First-principles data

Task: estimate the HSE06-D3//r2SCAN+rVV10 result for adsorbed BI3 on hydroxylated alpha-Al2O3(0001), 15.3 bridging OH/nm² (molecular adsorbate, areal density 0.73 nm⁻²) (remark: not checked against measurements; a bond of the surface opens).
Answer: adsorption energy (negative if bound) -2.05 eV

Task: estimate the PBEsol on r2SCAN geometries result for a single interstitial Cu atom in a-Cu50Zr50 (largest interstitial voids as initial sites, relaxed, arithmetic mean over sites) (remark: the same calculation in r2SCAN missed its lab check; a learned potential made the glass; other atoms move most in some hops; single hops understate the barrier to diffusion).
Answer: barrier of the easiest single hop 0.73 eV

Q: What does HSE06 give for a silicon dangling bond (three carbon neighbors) with added oxygen near the interface between SiO2 and the polar faces of 4H-SiC (at a depth of 0.8 Å in 4H-SiC, measured from interface 1 between its Si face (0001) and SiO2) (remark: one site in one model; the site was built around H, so may be tight; a lower structure may be missing; the passivant also bonds to other atoms; not checked against measurements)?
A: The passivation reaction energy (negative if exothermic) exchanging atoms with O2 molecules (Fermi level at mid-gap of 4H-SiC) is -2.67 eV and the passivation reaction energy (negative if exothermic) from H2O, releasing H2 (Fermi level at mid-gap of 4H-SiC) is -0.05 eV.

Task: estimate the r2SCAN + dilute-defect thermodynamics result for Zr4Al3 (P6/mmm, #191) (Zr-rich by 0.2 at.%) (remark: this method missed its lab check on diffusion in compounds; uses lower magnetic states in which it wasn't relaxed).
Answer: effective activation energy at 300 °C of diffusion by the Zr antisite-vacancy pair, formation plus migration (in the basal plane) 2.43 eV and effective activation energy at 300 °C of diffusion by the divacancy, formation plus migration (in the basal plane) 5.62 eV

Task: estimate the BEEF-vdW on rescaled rev-vdW-DF2 geometries result for Si substituting for one Sc atom at a depth of 4.9 Å in Al/Sc-terminated Al3Sc(111) (remark: the same calculation in rev-vdW-DF2 missed its lab check on pure metals).
Answer: substitution energy (Si taken from solid Si, Sc returned to solid Sc) 3.14 eV

Q: What does rev-vdW-DF2 give for the RuO(OH)/Ru(10-11) adsorption system?
A: The shortest bond from adsorbate Ru to surface Ru is 2.45 Å, the shortest bond from adsorbate O to surface Ru is 2.03 Å, the longest Ru-O bond length within the adsorbate is 2.07 Å and the O-H bond length within the adsorbate is 0.98 Å.

Task: estimate the LAK on r2SCAN geometries result for an O atom (bonded to 2 In, 1 Ga and 1 Zn; 3.90 Å from the defect) at interstitial H (charge -1; as a hydroxyl; nearest metals Ga at 2.3 Å, Zn at 2.6 Å, Ga at 2.7 Å, Ga at 3.0 Å and In at 3.6 Å) in InGaZnO4 (amorphous, low density, 5.24 g/cm³) (remark: such values missed their lab check; a learned potential made the glass; metals trap two of the electrons, and in HSE06 such forms are almost never as stable as charge +1).
Answer: quadrupole coupling C_Q of ¹⁷O -2.92 MHz

Task: estimate the r2SCAN+rVV10 result for polar orthorhombic (space group No. 29) Hf0.5Zr0.5O2 co-substituted with Al (6.25% of cation sites) and Y (6.25% of cation sites) plus compensating O-site vacancies (3.12% of O sites) (zero external stress, single Hf14Zr14Al2Y2O62 SQS cell, lowest-lying free (unconstrained) switching path found, 32-f.u. cell).
Answer: volume per cation site (at the transition state) 33.19 Å³ and computed band gap (at the transition state) 4.35 eV

Task: estimate the r2SCAN+rVV10 result for H2 adsorbed on a full inhibitor layer of octylphosphonic acid (bound by OctPO3H2 + OH* → PC8H18O3* + H2O; 0.7 per nm²) on methylated amorphous SiO2 (a model of SiOCH), with 2.8 Si-CH3 and 1.4 OH per nm² (1.45 nm² cell) (remark: one patch of a glass that a learned potential made; the slab may have a lower form).
Answer: shortest distance from the molecule's H to the surface's O 2.61 Å and net Bader charge of the adsorbed molecule 0.00 e

Task: estimate the HSE06 result for a chromium-for-magnesium substitution in magnesium oxide (remark: this method missed its lab check on levels).
Answer: emission width at 300 K (hole capture at charge 0) 0.85 eV

Q: What does r²SCAN give for cobalt on Al sites in the CoAl(110) / Si-terminated 3C-SiC(111) coincidence interface (substituting on the most compressed Al site, one antisite atom per 0.90 nm², matched at 8:11 surface cells, rotated by 12.4°, SiC strained by 3.1% and -3.3%) (remark: not checked against measurements; an idealized interface, with no sites tried inside the SiC; the host has moments that may be an artifact; the interface was relaxed in a higher electronic state)?
A: The segregation energy from a substitutional site in bulk CoAl (negative if bound) is -0.34 eV.

Q: What does rev-vdW-DF2 give for PF3 adsorbed on Al/Rh-terminated RhAl(110) (1.01 nm² of surface per periodic cell) (remark: not checked against measurements; a forced packing, past saturation)?
A: The mean adsorption energy per adsorbate (negative if bound) (6.9 per nm²) is -0.66 eV and the mean adsorption energy per adsorbate (negative if bound) (7.9 per nm²) is 0.09 eV.